{"formula": "triclinic ZrBr2", "sg": "P-1, No. 2", "xc": "r²SCAN+rVV10", "average QTAIM charge of Zr [e]": 1.30, "average QTAIM charge of Br [e]": -0.65}
{"formula": "Zr3N4", "sg": "Pnma", "xc": "r²SCAN", "average QTAIM charge of Zr [e]": 2.36, "average QTAIM charge of N [e]": -1.77}
{"formula": "monoclinic Rb2LaNpS4", "sg": "P2/m, No. 10", "xc": "r²SCAN+rVV10", "average QTAIM charge of Rb [e]": 0.80, "average QTAIM charge of La [e]": 1.91, "average QTAIM charge of Np [e]": 1.90, "average QTAIM charge of S [e]": -1.35}
{"formula": "orthorhombic Eu3Ga5", "sg": "Cmcm, No. 63", "xc": "r²SCAN", "average QTAIM charge of Eu [e]": 1.19, "average QTAIM charge of Ga [e]": -0.71}
{"formula": "tetragonal VNi6Ge", "sg": "P4/mmm, No. 123", "xc": "r²SCAN", "average QTAIM charge of V [e]": 1.17, "average QTAIM charge of Ni [e]": -0.22, "average QTAIM charge of Ge [e]": 0.14}
{"formula": "rhombohedral Mn2Ni3Ge", "sg": "R-3m, No. 166", "xc": "r²SCAN", "average QTAIM charge of Mn [e]": 0.74, "average QTAIM charge of Ni [e]": -0.43, "average QTAIM charge of Ge [e]": -0.20}
{"formula": "tetragonal AgV2F11", "sg": "I4/mcm, No. 140", "xc": "r²SCAN", "average QTAIM charge of Ag [e]": 0.96, "average QTAIM charge of V [e]": 2.62, "average QTAIM charge of F [e]": -0.56}
{"formula": "VP2O7", "sg": "P21/c", "xc": "r²SCAN+U", "average QTAIM charge of V [e]": 2.36, "average QTAIM charge of P [e]": 3.90, "average QTAIM charge of O [e]": -1.45}
{"formula": "MgPu2Cl6", "sg": "C2/m", "xc": "r²SCAN+rVV10", "average QTAIM charge of Mg [e]": 1.74, "average QTAIM charge of Pu [e]": 1.47, "average QTAIM charge of Cl [e]": -0.78}
{"formula": "tetragonal La2MgP2", "sg": "P4/mbm, No. 127", "xc": "r²SCAN", "average QTAIM charge of La [e]": 1.48, "average QTAIM charge of Mg [e]": 0.83, "average QTAIM charge of P [e]": -1.90}
{"formula": "hexagonal VNiGa", "sg": "P-62m, No. 189", "xc": "r²SCAN", "average QTAIM charge of V [e]": 0.95, "average QTAIM charge of Ni [e]": -0.74, "average QTAIM charge of Ga [e]": -0.21}
{"formula": "rhombohedral PbNiF6", "sg": "R-3, No. 148", "xc": "r²SCAN+U", "average QTAIM charge of Pb [e]": 2.53, "average QTAIM charge of Ni [e]": 1.55, "average QTAIM charge of F [e]": -0.68}
{"formula": "triclinic Rb3H3As2O8", "sg": "P1, No. 1", "xc": "r²SCAN", "average QTAIM charge of Rb [e]": 0.89, "average QTAIM charge of H [e]": 0.63, "average QTAIM charge of As [e]": 2.77, "average QTAIM charge of O [e]": -1.26}
{"formula": "monoclinic C8H8CoN4O2S2", "sg": "P2_1/c, No. 14", "xc": "r²SCAN+rVV10", "average QTAIM charge of Co [e]": 1.35, "average QTAIM charge of C [e]": 0.38, "average QTAIM charge of O [e]": -0.63, "average QTAIM charge of N [e]": -1.06, "average QTAIM charge of H [e]": 0.09, "average QTAIM charge of S [e]": 0.18}
{"formula": "C22H22MnN8O6S2", "sg": "P-1", "xc": "r²SCAN+rVV10", "average QTAIM charge of Mn [e]": 1.57, "average QTAIM charge of C [e]": 0.31, "average QTAIM charge of O [e]": -1.42, "average QTAIM charge of N [e]": -1.34, "average QTAIM charge of H [e]": 0.18, "average QTAIM charge of S [e]": 3.40}
{"formula": "AgCuScSe3", "sg": "Cmcm", "xc": "r²SCAN+rVV10", "average QTAIM charge of Ag [e]": 0.47, "average QTAIM charge of Cu [e]": 0.33, "average QTAIM charge of Sc [e]": 1.74, "average QTAIM charge of Se [e]": -0.85}